Simulation summary

Calculations on CdCs2Np2S6 [C2/m] with DFT-HSE06 yield a calculated band gap of 2.4 eV.
Calculations on N7Pa3U [Cmcm] with DFT-HSE06 yield a calculated band gap of 2.4 eV.
With DFT-r2SCAN, we obtain for Ag2F6Pd [P42/mnm] a calculated band gap of 1.0 eV.
Calculations on P4Rh4Zr3 [Immm] with DFT-r2SCAN yield a calculated band gap of 0.0 eV.
Calculations on NiTe4Zr2 [Cm] with DFT-HSE06 yield a calculated band gap of 0.0 eV.
With DFT-HSE06, we obtain for C32H37BrO5 [P1] a calculated band gap of 3.8 eV.
Calculations on C7H7N13O7 [P-1] with r²SCAN+rVV10 yield a calculated band gap of 2.4 eV.
Calculations on Ba3Cu6LaO14Y2 [Fmm2] with DFT-HSE06 yield a calculated band gap of 0.2 eV.